crystal & functional & closest atomic contact across the interface [angstrom] & interface dipole barrier [eV] \\
\hline
P4/nmm BiOCl(001) on Fd-3m Si(100), fit 2 & r2SCAN+rVV10 & 2.37 & -0.161 \\
cubic ScN (100) with a hexagonal TaB$_2$ (10-12) overlayer & r2SCAN+rVV10 & 2.05 & 0.685 \\
cubic BaS (100) with a hexagonal Ti$_2$InN (0001) overlayer, coincidence cell 2 & r2SCAN+rVV10 & 2.47 & 3.07 \\
cubic Xe (100) with a cubic TaN (100) overlayer & r2SCAN+rVV10 & 3.49 & 0.688 \\
spinel ZnAl$_2$S$_4$ (111) with a tetragonal TiGa$_3$ (101) overlayer & r2SCAN+rVV10 & 2.36 & 0.698 \\
perovskite GdScO$_3$ (100) with a MAX-phase Ti$_2$GaN (0001) overlayer & r2SCAN+rVV10 & 1.97 & 2.72 \\
tetragonal GeO$_2$ (100) with an orthorhombic Cu$_2$GeTe$_3$ (010) overlayer & r2SCAN+rVV10 & 2.17 & -1.01 \\
P63/mmc NbSe2(0001) on Pnma SrZnO2(001) & r2SCAN+rVV10 & 2.93 & 0.585 \\
rhombohedral NaBiO$_3$ (0001) with a monoclinic Pd$_7$Se$_2$ (100) overlayer & r2SCAN+rVV10 & 2.15 & 1.25 \\
hexagonal InGaO$_3$ (11-20) with a rock-salt TbAs (100) overlayer & r2SCAN+rVV10 & 2.26 & 0.0132 \\
Fm-3m K2PtCl6 (110)/Fd-3m Si (100) interface, coincidence cell 4 & r2SCAN+rVV10 & 2.08 & 0.711 \\
scheelite CaWO$_4$ (112) with a fcc Co (110) overlayer & r2SCAN+rVV10 & 1.98 & 0.471 \\